Computed values

Crystal; Space group; Case; Method; Remark; Result
BMe3 adsorbed on bare Ir(111); -; coverage 0.98 per nm², intact; r2SCAN+rVV10; at best metastable, as a reacted form is lower in r2SCAN+rVV10; "shortest bond from adsorbate B to surface Ir 2.55 Å; shortest bond from adsorbate C to surface Ir 2.36 Å; shortest bond from adsorbate H to surface Ir 1.85 Å; largest change in C-H bond length on adsorption 0.076 Å; largest change in B-C bond length on adsorption 0.042 Å"
Ta2Se3; P21/m; r2SCAN structure, axes b < a < c; LAK + Boltzmann transport with a constant mean free path; "the same calculation in r2SCAN missed its lab check; a component's sign depends on the scattering that is assumed; so anisotropic that a polycrystal's value can lie far from the mean"; ordinary weak-field Hall coefficient at 295 K (negative if electron-like) (averaged over directions) 5.14 ×10⁻¹⁰ m³/C
bond scission of adsorbed N2H4 that gives NH2NH* and H* on molybdenum (110); -; -; optB88-vdW//rev-vdW-DF2; not checked against measurements; reaction energy (each species adsorbed separately) -1.24 eV
an extra Mo atom in amorphous Ru50Ta50; -; relaxed from the largest voids, mean over sites; RPBE on r2SCAN geometries; "the same calculation in r2SCAN missed its lab check; a learned potential made the glass; single hops understate the barrier to diffusion"; barrier of the easiest single hop 1.50 eV
clean tungsten (110) surface; -; "tetrakis(dimethylamido)hafnium adsorbed on a full inhibitor layer of benzaldehyde (bound by benzaldehyde → C7H5O* + ½ H2; 2.0 per nm²), less one molecule per cell,, 1.48 nm² cell"; r2SCAN+rVV10; -; "shortest distance from the molecule's N to the surface's W 2.23 Å; shortest distance from the molecule's Hf to the surface's W 2.91 Å; height of the precursor's Hf above the undisturbed layer's top heavy atom 0.2 Å; net Bader charge of the adsorbed molecule -0.27 e"
gas-phase dissociative ionization e⁻ + SnH3Me → SnH2Me + H⁺ + 2 e⁻; -; -; PBE0-D3(BJ)//ωB97X-D3(BJ); not checked against measurements; thermochemical threshold energy at 0 K 16.75 eV
La/Ta co-doped tetragonal ZrO2 (P42/nmc) with 6.25% La and 6.25% Ta on the cation sites; -; clamped to the polar phase's (001) plane at 0% biaxial strain, in its own lowest orientation, one quasi-random Zr28La2Ta2O64 cell; DFT-LDA; not checked against measurements; mean optical permittivity 5.54
a-Al2O3 with a surface OH coverage of 7.2 per nm²; -; "reaction [C3H4F3S]* + MoO2Cl2 → Cl* + [C3H4F3S]MoO2Cl at a full inhibitor layer of CF3C2H4SH (bound by CF3C2H4SH + OH* → C3H4SF3* + H2O; 2.7 per nm²), less one molecule per cell,, 1.11 nm² cell"; r2SCAN+rVV10; "not checked against measurements; an unconfirmed saddle; one patch of a glass that a learned potential made; other bonds change too; the slab has a lower form"; "transition-state energy (relative to the separated reactants) -1.03 eV; activation barrier (from the adsorbed state) 0.36 eV"
an isolated pair of neutral Mg and Au atoms; -; lowest electronic state found, relative to the separate atoms; scalar-relativistic Hartree-Fock; not checked against measurements; "interaction energy (1.2 Å apart) 50.33 eV; interaction energy (1.3 Å apart) 32.67 eV; interaction energy (1.4 Å apart) 21.28 eV; interaction energy (1.5 Å apart) 13.84 eV; interaction energy (1.6 Å apart) 8.901 eV; interaction energy (1.8 Å apart) 3.339 eV"
neutral O atom interacting with a neutral Ba atom in vacuum; -; lowest electronic state found, relative to the separate atoms; scalar-relativistic PBE0; not checked against measurements; "interaction energy (0.2 Å apart) 8061.1 eV; interaction energy (0.25 Å apart) 4960.1 eV; interaction energy (0.3 Å apart) 3276.8 eV; interaction energy (0.35 Å apart) 2283.2 eV; interaction energy (0.4 Å apart) 1632.5 eV; interaction energy (0.45 Å apart) 1181.1 eV"
Si4O5N2 on Si(001); -; Si dangling bond (backed by three Si, a centre of the Pb family) near the interface, 0.9 Å into the Si from interface 1, total charge 0, reaction: Si-H + HF → Si-F + H2; HSE06 hybrid DFT; "one path at one site in one model; the reactants have a lower arrangement; not checked against measurements"; "forward barrier 1.38 eV; reaction energy (final less initial state) -0.58 eV"
TeO2Br + Br⁺ + 2e⁻ channel in the electron ionization of gas-phase TeO2Br2; -; -; B2GP-PLYP-D3(BJ)//ωB97X-D3(BJ); not checked against measurements; thermochemical threshold energy at 0 K 13.42 eV
antipolar o-HfO2 (Pbca) with 18.8% Sm cation substitution compensated by 4.69% vacancies on the O sublattice; -; stress-free, one quasi-random Hf26Sm6O61 cell; DFT-LDA; "not checked against measurements; a more distorted form of the stress-free antipolar phase is lower"; "shortest edge of the pseudocubic cell 5.066 Å; middle edge of the pseudocubic cell 5.092 Å; longest edge of the pseudocubic cell 5.184 Å"
formation of the SH⁺ fragment ion via e⁻ + Ti(SH) → Ti + SH⁺ + 2e⁻ in the gas phase; -; -; ωB97M-V//ωB97X-D3(BJ); "not checked against measurements; a ground state's spin is unsure"; thermochemical threshold energy at 0 K 13.47 eV
[Ga(C6H5N3)(H2O)5]3+ in water; -; "octahedral, singlet, ligand bound by 1 ring N, protonated at ring N; ligand, in any protonation state: benzotriazole"; B3LYP-D4/C-PCM with no outer waters; -; "O-H bond length of the most positive H 0.974 Å; zero-point energy 619.5 kJ/mol; coordination number of Ga 6"
antipolar o-Hf0.5Zr0.5O2 (Pbca) with 3.12% Mg cation substitution compensated by 1.56% vacancies on the O sublattice; -; clamped to the polar phase's (111) plane at +2% biaxial strain, in its own lowest orientation, one quasi-random Zr16Hf15MgO63 cell; DFT (PBEsol); not checked against measurements; energy relative to the polar Pca21 film -0.1 meV per formula unit
C vacancy near the interface of SiO2 on 4H-SiC(11-20); -; 0.8 Å into the 4H-SiC from interface 2, at a site bonded to 1 O + 3 Si, Fermi level at the VBM of 4H-SiC, against graphite; r2SCAN meta-GGA; "one site in one model; the defect moves or rebonds away from this site; includes a wider rearrangement of the stack; not checked against measurements"; formation energy (charge 0) 0.00 eV
near-interfacial V_O defect containing 2 added F atoms, a-Al2O3 on a-In3GaZn2O8; -; 2.6 Å into the amorphous In3GaZn2O8 from interface 1; HSE06 hybrid DFT; "one site in one model; not checked against measurements"; binding energy (positive if bound) relative to 2 separate atoms of interstitial F 5.9 Å into the amorphous In3GaZn2O8 (Fermi level at the CBM of amorphous In3GaZn2O8) 1.67 eV
the gas-phase reaction RuCp(allyl)(CO) + H2 → Ru(allyl)H(CO) + CpH; -; -; PBE0-D3(BJ); "not checked against measurements; the saddle lies below the separated products; oxidative addition wasn't searched"; "activation enthalpy at 298 K (one step, from separated reactants) 186.3 kJ/mol; activation entropy at 298 K and 1 bar (one step, from separated reactants) -106 J/(mol K)"
YAl3N4; Cm, No. 8; O-on-N substitution, an ordered alloy, on the 2a site with 2 Al + 2 Y neighbours at a mean 1.99 Å; r2SCAN meta-GGA; -; unpaired electrons (charge 0) 1
OH⁻ + RuF3 fragmentation channel in DEA to gaseous RuF3(OH); -; -; ωB97M-V//ωB97X-D3(BJ); "not checked against measurements; a ground state's spin is unsure"; thermochemical threshold energy at 0 K 0.82 eV
β-Si3N4(0001) with 6.0 NH2 and 6.0 NH per nm²; -; band of the antisymmetric N-H stretch of weakly hydrogen-bonded NH2 bonded to Si (7 modes per cell) at the reacting site before the step N-H* + MoF6 → N-MoF5* + HF, 1.5 nm² cell; rev-vdW-DF2; not checked against measurements; infrared intensity (per cell, field normal to the surface) 25 km/mol
dried amorphous SiO2 substrate with exposed, strained silicon sites and 1.4 × 10¹⁴ free OH groups per cm²; -; "Hf atom (in Cl3Hf; bonded to 3 Cl, and to O of the surface) of reacted HfCl4 (split into Cl3Hf (on O) and Cl (on Si)), coverage 0.69 per nm²"; r2SCAN+rVV10; "one small patch, and a learned potential made the glass; the surface is metastable, as it has a lower form; other products may be lower"; "shortest bond length Hf-Cl 2.31 Å; longest bond length Hf-Cl 2.32 Å; bond length Hf-O (to the surface) 1.90 Å; height above the adsorbate-free surface's top heavy atom 0.9 Å"
a-InGaZnO (In:Ga:Zn = 2:1:1); -; "O atom (bonded to 4 In; 3.78 Å from the defect) at an O vacancy (charge +2; the missing O was bonded to 1 In and 2 Ga; nearest metals Ga at 2.3 Å, In at 2.5 Å, Ga at 2.6 Å, In at 3.1 Å and In at 3.6 Å)"; LAK on r2SCAN geometries; "such values missed their lab check; a learned potential made the glass"; quadrupole coupling C_Q of ¹⁷O 2.50 MHz
gaseous BH(OH2); -; name: aquahydridoboron; PBE0-D3(BJ)//ωB97X-D3(BJ); "not checked against measurements; more diffuse functions might bind the anion more"; anion vertical detachment energy (the anion is in loosely held pieces) 0.21 eV
electron-induced ion-pair dissociation of gaseous W(C6H6)2 into C6H6⁺ and W(C6H6)⁻; -; -; B2GP-PLYP-D3(BJ)//ωB97X-D3(BJ); "not checked against measurements; a ground state's spin is unsure"; thermochemical threshold energy at 0 K 12.61 eV
GaSb; F-43m, No. 216; (111) coherent twin boundary, a rotation twin, with 2×10²⁰ free holes per cm³; PBEsol on r2SCAN geometries; not checked against measurements; fault energy 20.9 mJ/m²
a-InGaZnO4 at a low density of 5.53 g/cm³; -; "Zn atom (bonded to 4 O; 2.81 Å from the defect) at interstitial H (charge +1; as a hydroxyl; nearest metals Zn at 2.3 Å, Ga at 2.4 Å, Zn at 2.8 Å, Zn at 2.9 Å and Zn at 3.1 Å)"; r2SCAN meta-GGA; "not checked against measurements; a learned potential made the glass; without the cell's charged background, about 0.2 eV higher per unit of positive charge; with the core hole its sign may differ"; "initial-state Zn 1s binding-energy shift (relative to its element's mean in the defect-free film) 0.12 eV; initial-state Zn 1s binding-energy shift (relative to the same atom without the defect) 0.17 eV"
Si0.5Ge0.5(100), with OH on each dimer's Si and H on its Ge, on alternate sides of the row; -; "band of the bend of OH bonded to Si (mixed with the motion of the slab's own bonds; Si-O stretch of OH bonded to Si; 3 modes per cell), 1.2 nm² cell"; rev-vdW-DF2; one random arrangement of the alloy; harmonic wavenumber (intensity-weighted mean) 858 cm-1
a-InGaZnO (In:Ga:Zn = 1:3:2); -; "H atom (of a hydroxyl; nearest O at 0.972 and 2.07 Å; its O has Zn at 2.02 Å (which has 4 O), Ga at 2.14 Å (6 O), In at 2.28 Å (5 O)) at interstitial H (charge +1; as a hydroxyl; nearest metals Zn at 2.4 Å, Zn at 2.5 Å, Ga at 2.6 Å, Zn at 2.7 Å and In at 2.7 Å)"; r2SCAN meta-GGA; "such values missed their lab check, which had only other elements; a learned potential made the glass"; "quadrupole coupling C_Q of ²H 0.276 MHz; field-gradient asymmetry η 0.06"
tricarbonyl(2,3-dimethylbutadiene)ruthenium adsorbed on Si(100)-(2×1), with one Cl on each dimer atom; -; coverage 0.85 per nm², intact; HSE06-D3//r2SCAN+rVV10; not checked against measurements; adsorption energy (negative if bound) -0.56 eV
gas-phase reaction SiCl3(NHEt) → SiHCl3 + HN=CHMe; -; -; transition-state theory on ωB97M(2)//PBE0-D3(BJ); not checked against measurements; "log10 of the high-pressure rate constant in s⁻¹ (200 °C) -21.0; log10 of the high-pressure rate constant in s⁻¹ (300 °C) -15.1; log10 of the high-pressure rate constant in s⁻¹ (400 °C) -10.9"